Simulation summary

crystal  symmetry  case  method  remark  result
Ba3In2Ge4  No. 12  -  PBEsol  -  enthalpy of formation -0.54 eV per atom
TiTa2Ru5Al2  P4/mmm  (101) surface, 12.1 Å film  r2SCAN  -  γ_surf 3.10 J m-2
HfZrN2O  No. 107  neutral Vac(N), pure-element reservoirs, 25-atom supercell  HSE06  doubtful: it includes the strain energy of another functional's geometry  energy of formation 4.31 eV
CaZr4Zn5  No. 123  -  PBEsol  -  enthalpy of formation -0.26 eV per atom